* ordered Mg0.8Zn0.2In in P-1, no. 2: DFT (r2SCAN) interband part of Im ε(ω) at a photon energy of 3 eV 5.5, interband part of Im ε(ω) at a photon energy of 5 eV 1.1
* Li2W2O7 in P-1, no. 2: DFT (r2SCAN) average Bader volume of Li 3.3 Å³, average Bader volume of W 9.2 Å³, average Bader volume of O 15.3 Å³
* Tl2BaIrO6 in Pmn2_1, no. 31: DFT (r2SCAN) dNN(Ir–O) 1.94 Å, dNN(Tl–O) 2.31 Å, dNN(Ba–O) 2.51 Å
* Li2(OH)Cl in Pnma: DFT (r2SCAN) b-axis hole effective mass 2.2 mₑ, effective mass of holes in the a direction 33 mₑ
* Rb3La3PuO8 in R-3m, no. 166: r2SCAN+U Js 0.15 T
* Sr6AmO8 in Fm-3m, no. 225: DFT (r2SCAN) E_above_hull 39 meV/atom, cohesive energy Ec 5.37 eV atom⁻¹, crystal density 5.52 g/cm3, formation enthalpy with spin-orbit coupling -3.014 eV atom⁻¹
* ZnBrCl in Cmc2_1, no. 36: r2SCAN+rVV10 unsigned quadrupole coupling constant (QCC) of Br 201 MHz, highest Br NQR frequency 105 MHz, chlorine electric field gradient (Vzz) -11.6 ×10²¹ V/m², EFG asymmetry parameter η at the Cl site 0.98, unsigned quadrupole coupling constant (QCC) of Cl 22.9 MHz, highest Cl NQR frequency 13.1 MHz
* NbRu6Al5 in Immm: DFT (r2SCAN) reflectivity at 450 nm 46 %, reflectivity at 550 nm 38 %, reflectivity at 633 nm 36 %, reflectivity at 650 nm 36 %
* Ba4Mn3PuO12 in C2/m, no. 12: r2SCAN+U shifted to the HSE06 gap E_onset (direct absorption, α = 1/μm) 2.89 eV, calculated excess of the optical onset over the energy gap 0.12 eV, E_onset (direct absorption, α = 10/μm) 3.02 eV, α at 589 nm (direct transitions only) 0.00 per μm, maximum theoretical PV efficiency for a 0.5-micrometer-thick absorber (direct absorption only) 6.1 %
* Fr2ZnTiS4 in Fddd: r2SCAN+rVV10 cell volume per atom 31.6 A^3/atom
* C23H14N2 in P21: r2SCAN+rVV10 dNN(C–H) 1.08 Å, dNN(C–N) 1.33 Å, dNN(C–C) 1.36 Å
* Y2Ni4PdAs3 in P-4m2, no. 115: DFT (r2SCAN) Drude plasma energy ħΩ_p 3.44 eV, root-mean-square Fermi velocity 3.68 ×10⁵ m/s, product of resistivity and mean free path 16.3 ×10⁻¹⁶ Ω m², ħω_p,min 2.07 eV, ωp,max 3.95 eV, ρ × λ (best axis) 12.5 ×10⁻¹⁶ Ω m²
* C14H18Br2I2N2 in P-1, no. 2: r2SCAN+rVV10 electron density-of-states effective mass 18 mₑ, effective conduction band density of states (300 K) 1.9e+21 per cm³, energy separation to the next conduction band 0.40 eV, effective mass of a hole (m*h) 9.0 mₑ, m*_DOS,h 9.4 mₑ, effective density of states at the valence band edge at room temperature 7.2e+20 per cm³
* CdIn4As4S in R3m, no. 160: r2SCAN + spin-orbit coupling valence-band spin splitting Δv 0.00 meV, energy separation of the spin-split conduction bands 2 meV, conduction-band spin-splitting constant α 0.72 eV Å
* RaAg6Cl8 in R-3: r2SCAN+rVV10 cell volume per atom 24.9 A^3/atom
* CaAgAs in P-62m: DFT (r2SCAN) rigidity modulus 40.5 GPa, E 101 GPa, Poisson ratio 0.25, crystal density 5.77 g/cm3, bulk modulus 66.6 GPa, universal anisotropy factor AU 0.01
* SrCa14Mg in P4/mmm: DFT (r2SCAN) average Bader volume of Sr 34.4 Å³, average Bader volume of Ca 41.2 Å³, average Bader volume of Mg 66.7 Å³
* Ba2Pt3AgZn4 in P-4m2, no. 115: DFT (r2SCAN) mean Bader charge on barium atoms 1.31 e, mean Bader charge on platinum atoms -1.18 e, mean Bader charge on silver atoms -0.28 e, mean Bader charge on zinc atoms 0.30 e
* Li2V2O3(PO4)2 in P2_12_12, no. 18: DFT (r2SCAN) mean Bader charge on lithium atoms 0.91 e, mean Bader charge on vanadium atoms 2.35 e, mean Bader charge on phosphorus atoms 3.89 e, mean Bader charge on oxygen atoms -1.30 e
* ZrMnPt2 in I-4m2, no. 119: DFT (r2SCAN) density of states at the Fermi level with spin-orbit coupling 0.36 per eV per atom, E_coh (SOC) 5.67 eV atom⁻¹
* Ca2Rh5SiB2 in P4/mbm, no. 127: DFT (r2SCAN) unscreened free-electron (Drude) plasma energy 3.22 eV, lowest unscreened intraband plasma energy over electric-field directions 2.82 eV, energy of the lowest plasmon mode 14.14 eV, solar absorptance of an opaque sample 50 %, luminous transmittance T_lum for a 10 nm thin film 31 %, width of the energy range where the principal components of Re ε differ in sign 0.00 eV
* CO2 in R-3c, no. 167: r2SCAN+rVV10 E_f -1.37 eV atom⁻¹
* Bi3CrSe6 in P2_1/m, no. 11: r2SCAN+rVV10 shifted to the HSE06 gap refractive index at 589 nm in a direction 31° from the a axis 4.24, 589 nm refractive index for polarization 16° off the c-axis 4.57, refractive index along the b axis at 589 nm 4.61
* Pd6GaGe in I-42m, no. 121: DFT (r2SCAN) interband part of Im ε(ω) at a photon energy of 3 eV 13, interband part of Im ε(ω) at a photon energy of 5 eV 7.4
* La2CoHfO6 in P21/c: r2SCAN+U magnetic moment 0.00 Bohr magnetons per atom
* LaGaSe3 in C2/m, no. 12: r2SCAN+rVV10 elastic constant C11 81.4 GPa, elastic constant C12 37.5 GPa, elastic constant C13 42.6 GPa, elastic constant C22 101 GPa, elastic constant C23 44.5 GPa, elastic constant C33 77.1 GPa
* Y2MgCu4Ga3 in P-4m2, no. 115: DFT (r2SCAN) Y 4d orbital occupancy per atom 2.1, barycentre of the filled part of the Y 4d band referenced to the Fermi energy -2.13 eV, Cu 3d orbital occupancy per atom 9.7, barycentre of the filled part of the Cu 3d band referenced to the Fermi energy -3.31 eV, Ga 4s orbital occupancy per atom 1.3, barycentre of the filled part of the Ga 4s band referenced to the Fermi energy -6.63 eV
* Tl3SmAc2Se6 in C2/m: hybrid DFT (HSE06) (remark: 4f levels left out) calculated band gap Eg 2.15 eV
* Ni3Cu13 in Amm2, no. 38: DFT (r2SCAN) mean Bader charge on nickel atoms -0.07 e, mean Bader charge on copper atoms 0.02 e
* RbLiPuS3 in Cmcm, no. 63: r2SCAN+rVV10 magnitude of ms(Pu) with SOC 3.82 μ_B, net spin moment μS from a spin-orbit calculation 3.85 μB per formula unit
* RhPt in P4/mmm: DFT (r2SCAN) CIELAB lightness L* 91, a* coordinate in CIELAB color space 0.00, colour coordinate b* 2, C*ab 2
* ordered Rb0.25K0.25Na0.5Br in P2/m, no. 10: r2SCAN+rVV10 shifted to the HSE06 gap E_onset (direct absorption, α = 1/μm) 5.45 eV, calculated excess of the optical onset over the energy gap 0.02 eV, E_onset (direct absorption, α = 10/μm) 6.21 eV, α at 589 nm (direct transitions only) 0.00 per μm, maximum theoretical PV efficiency for a 0.5-micrometer-thick absorber (direct absorption only) 0.0 %